Calculated properties

clean Mo(110) vs. a-Si3N4 bearing 4.3 NH2/nm² and 4.3 NH/nm², initial uptake of MoCl5 after the inhibitor acetylacetone (enol) (100 Pa; a layer with a one-molecule gap in each cell wherever it stays), gas-phase precursor at a pressure of 10 Pa by transition-state theory on rev-vdW-DF2//r²SCAN+rVV10 (no better than guessing on published processes) (remark: this method missed its lab check on sticking probabilities; first steps on ideal surfaces, not a film's selectivity; one patch of a glass that a learned potential made; the slab has a lower form; this approach missed its lab check on selectivity; uptake on Mo(110) may be too high; uptake on Si3N4 may be too high) -> decadic logarithm of the uptake rate ratio r(Mo(110))/r(Si3N4) at 250 °C 0.0, decadic logarithm of the uptake rate ratio r(Mo(110))/r(Si3N4) at 400 °C 0.5